Simulation summary

HSE predicts that Mo_i in cubic ordered Mg0.75Cd0.25Te (P-43m) (an ordered alloy) (remark: a lower state may be missing; this method missed its lab check on levels) has a 0–0 transition energy for electron capture starting from charge state +2 of 1.87 eV, a relaxation energy for electron capture in charge state +2 of 0.77 eV, a peak emission energy Eem for electron capture at charge +2 (if radiative) of 1.10 eV and an emission FWHM at room temperature for electron capture in charge state +2 of 0.47 eV.
HSE gives Ag_Zr in ordered Hf0.5Zr0.5O2 (P21) (an ordered alloy) a 0–0 transition energy for electron capture starting from charge state -2 of 2.93 eV, a relaxation energy for electron capture in charge state -2 of 1.05 eV, an average phonon energy ⟨ħω⟩ for electron trapping at a defect of charge -2 of 65 meV, a Huang–Rhys factor (lower bound) for electron capture in the -2 charge state of 16.0, a classical activation energy for non-radiative electron capture by a centre of charge -2 of 0.84 eV and a peak emission energy Eem for electron capture at charge -2 (if radiative) of 1.88 eV.
HSE predicts that interstitial Fe in rhombohedral BaTiO3 (R3m) (remark: a lower state may be missing; this method missed its lab check on levels) has a ZPL (h⁺ capture at q = +2) of 2.74 eV, a relaxation energy E_rel (hole capture, initial charge +2) of 1.24 eV, an average phonon energy ⟨ħω⟩ for hole trapping at a defect of charge +2 of 66 meV, a lower-bound estimate of the Huang–Rhys parameter S for hole trapping in charge state +2 of 18.7, a classical barrier for nonradiative hole capture in charge state +2 of 0.45 eV and an Eem (radiative h⁺ capture, initial charge +2) of 1.49 eV.
DD-RSH-CAM predicts that Ti_Ga in luzonite Ga0.75Al0.25As (P-43m) (an ordered alloy) (remark: this method missed its lab check on levels) has a ZPL (h⁺ capture at q = -1) of 1.28 eV, a relaxation energy E_rel (hole capture, initial charge -1) of 0.12 eV, an average phonon energy ⟨ħω⟩ for hole trapping at a defect of charge -1 of 30 meV, a lower-bound estimate of the Huang–Rhys parameter S for hole trapping in charge state -1 of 4.0, a classical barrier for nonradiative hole capture in charge state -1 of 2.79 eV and an Eem (radiative h⁺ capture, initial charge -1) of 1.16 eV.
HSE gives dysprosium-site cobalt in bixbyite dysprosia (lattice site of multiplicity 8 and Wyckoff letter a, bonded to 6 O, bond lengths averaging 2.28 Å) (remark: this method missed its lab check on levels) a 0–0 transition energy for electron capture starting from charge state 0 of 3.29 eV, a relaxation energy for electron capture in charge state 0 of 1.17 eV, an average phonon energy ⟨ħω⟩ for electron trapping at a defect of charge 0 of 62 meV, a Huang–Rhys factor (lower bound) for electron capture in the 0 charge state of 18.9, a classical activation energy for non-radiative electron capture by a centre of charge 0 of 0.96 eV and a peak emission energy Eem for electron capture at charge 0 (if radiative) of 2.12 eV.
r2SCAN with HSE06 band edges gives Ag on Y's site in YAG (Y3Al5O12) (Ia-3d) a 0–0 transition energy for electron capture starting from charge state -1 of 3.16 eV, a relaxation energy for electron capture in charge state -1 of 1.09 eV, an average phonon energy ⟨ħω⟩ for electron trapping at a defect of charge -1 of 63 meV, a Huang–Rhys factor (lower bound) for electron capture in the -1 charge state of 17.3, a classical activation energy for non-radiative electron capture by a centre of charge -1 of 0.98 eV and an emission FWHM at room temperature for electron capture in charge state -1 of 0.67 eV.
r2SCAN with HSE06 band edges predicts that Pd_Mg in normal spinel MgAl2O4 has a ZPL (h⁺ capture at q = -1) of 4.39 eV, a relaxation energy E_rel (hole capture, initial charge -1) of 1.08 eV, an average phonon energy ⟨ħω⟩ for hole trapping at a defect of charge -1 of 75 meV, a lower-bound estimate of the Huang–Rhys parameter S for hole trapping in charge state -1 of 14.4, a classical barrier for nonradiative hole capture in charge state -1 of 2.53 eV and a PL band width W(300 K) for hole capture by the -1 state of 0.71 eV.
r2SCAN with HSE06 band edges gives Ru_Zn in orthorhombic ordered Mg0.5Zn0.5O (Pmc21) (an ordered alloy) a ZPL (h⁺ capture at q = +1) of 1.99 eV, a relaxation energy E_rel (hole capture, initial charge +1) of 1.16 eV, an average phonon energy ⟨ħω⟩ for hole trapping at a defect of charge +1 of 64 meV, a lower-bound estimate of the Huang–Rhys parameter S for hole trapping in charge state +1 of 18.1, a classical barrier for nonradiative hole capture in charge state +1 of 0.15 eV and a PL band width W(300 K) for hole capture by the +1 state of 0.70 eV.
HSE gives Bi_C in orthorhombic Si2CN4 (Aea2) (remark: this method missed its lab check on levels) a 0–0 transition energy for electron capture starting from charge state 0 of 3.54 eV, a relaxation energy for electron capture in charge state 0 of 0.71 eV, an average phonon energy ⟨ħω⟩ for electron trapping at a defect of charge 0 of 92 meV, a Huang–Rhys factor (lower bound) for electron capture in the 0 charge state of 7.7, a classical activation energy for non-radiative electron capture by a centre of charge 0 of 2.83 eV and a peak emission energy Eem for electron capture at charge 0 (if radiative) of 2.83 eV.
HSE predicts that Sr_In in cubic ordered In0.25Al0.75P (P-43m) (an ordered alloy) (remark: not checked against measurements) has a 0–0 transition energy for electron capture starting from charge state 0 of 1.77 eV, a relaxation energy for electron capture in charge state 0 of 0.27 eV, an average phonon energy ⟨ħω⟩ for electron trapping at a defect of charge 0 of 33 meV, a Huang–Rhys factor (lower bound) for electron capture in the 0 charge state of 8.2, a classical activation energy for non-radiative electron capture by a centre of charge 0 of 2.10 eV and a peak emission energy Eem for electron capture at charge 0 (if radiative) of 1.50 eV.
HSE gives a Bi-on-Al substitution in ordered In<sub>0.5</sub>Al<sub>0.5</sub>P (P-4m2, tetragonal) a 0–0 transition energy for electron capture starting from charge state +1 of 1.35 eV, a relaxation energy for electron capture in charge state +1 of 0.19 eV, an average phonon energy ⟨ħω⟩ for electron trapping at a defect of charge +1 of 39 meV, a Huang–Rhys factor (lower bound) for electron capture in the +1 charge state of 4.8, a classical activation energy for non-radiative electron capture by a centre of charge +1 of 1.81 eV and a peak emission energy Eem for electron capture at charge +1 (if radiative) of 1.17 eV.
r2SCAN with HSE06 band edges predicts that Rh_Zn in cubic ordered Mg0.25Zn0.75Se (P-43m) (an ordered alloy) has a 0–0 transition energy for electron capture starting from charge state +1 of 2.05 eV, a relaxation energy for electron capture in charge state +1 of 0.35 eV, an average phonon energy ⟨ħω⟩ for electron trapping at a defect of charge +1 of 23 meV, a Huang–Rhys factor (lower bound) for electron capture in the +1 charge state of 15.2, a classical activation energy for non-radiative electron capture by a centre of charge +1 of 2.09 eV and an emission FWHM at room temperature for electron capture in charge state +1 of 0.32 eV.